Simulation summary

According to PET-OMAD-S (machine-learned potential), Al5P3Sb2 in Imm2 has a V/N of 23.5 Å³ per atom.
At the HSE06 hybrid DFT level, KRbMnF5 in Pmmm shows a V/N of 18.7 Å³ per atom.
At the DFT (PBEsol) level, ZrMnGe in Pnma shows a V/N of 15.7 Å³ per atom.
According to r2SCAN meta-GGA, U2OsAl3 in P6_3/mmc (remark: doubtful) has a V/N of 18.8 Å³ per atom.